{"formula": "CFe3Sc", "sg": "Pm-3m, cubic", "case": "fixed Fe3AlC cell", "xc": "r2SCAN", "remark": "doubtful", "elastic modulus C11 [GPa]": -18.08, "elastic modulus C12 [GPa]": -69.07, "elastic modulus C44 [GPa]": -41.08}
{"formula": "Fe2InTm", "sg": "Fm-3m, cubic", "xc": "PBEsol", "elastic modulus C11 [GPa]": 123.8, "elastic modulus C12 [GPa]": 72.95, "elastic modulus C44 [GPa]": 46.91, "ν_VRH": 0.320, "longitudinal wave speed cL in a polycrystal [km s⁻¹]": 3.709, "shear sound speed (polycrystalline) [km s⁻¹]": 1.907}